Computed values

Q: What does TM give for the (001) surface of UAsS (P4/nmm, tetragonal) (7.9 Å thick film)?
A: The total magnetic moment per atom is 0.83 Bohr magnetons per atom.

Task: estimate the PBEsol+D3(BJ) result for the (101) surface of K2SCl4Br2 (I4/m, tetragonal) (17.0 Å thick film).
Answer: calculated direct gap Eg,dir 2.005 eV